First-principles data

At the PET-OMat-S (machine-learned potential) level, tetragonal InZnRh₂ (P4/mmm) (-2% equibiaxial strain in (110)) shows an E_strain of 11.97 meV per atom and a mean biaxial stress (tension positive) of -6.575 GPa.
At the DFT (LDA) level, cubic AlN (Fm3̄m) ([111] axis strained uniaxially by +0.8%) shows an E_strain of 0.986 meV per atom and a σ_uniaxial (tensile > 0) of 5.547 GPa.
At the DFT (r2SCAN) level, InGaAl3P5 (Imm2) (+1% biaxial strain in the (001) plane) shows an E_strain of 1.716 meV per atom and a mean biaxial stress (tension positive) of 1.268 GPa.
At the GFN1-xTB (tight binding) level, cubic TiS₂ (shear strain of +2.25% between the [110] and [001] directions) shows an E_strain of 0.747 meV per atom and a shearing stress of 0.567 GPa.